DFT results

| Crystal | Space group | Case | Theory | Remark | Formation energy [eV] |
|---|---|---|---|---|---|
| Cu3ZnAl2 | Imma | neutral antisite Al on the Zn sublattice, 24-atom cell, from the pure elements | r2SCAN | - | 0.07 |
| Na2AgTlF6 | R3 | neutral Na vacancy (site 2 of 2), 30-atom cell, from the pure elements | MACE-MPA-0 (machine-learned potential) | - | 4.34 |
| SnGeSi4 | P-3m1 | neutral Si-on-Sn antisite, 36-atom cell, from the pure elements | vdW-DF3-opt1 | doubtful: it includes the strain energy of another functional's geometry | -0.49 |
| Sr2AgGeSi2 | Fmmm | neutral antisite Ge on the Si sublattice, 24-atom cell, from the pure elements | MACE-MPA-0 (machine-learned potential) | - | -0.12 |
| BaPtAs2O8 | C2/m | neutral O vacancy (site 3 of 3), 36-atom cell, from the pure elements | MS1 | doubtful: it includes the strain energy of another functional's geometry | 2.12 |
| NiHfP2 | P4/nmm | neutral C interstitial, 32-atom cell, from the pure elements | OFR2 | doubtful: it includes the strain energy of another functional's geometry | 3.27 |
| Zr2S3 | P-31c | neutral S vacancy, 40-atom cell, Zr-rich | r2SCAN | - | 1.36 |
| BaHAt | P4/nmm | neutral Ba vacancy, 24-atom cell, from the pure elements | PET-MAD-S 1.6 (machine-learned potential) | - | 6.31 |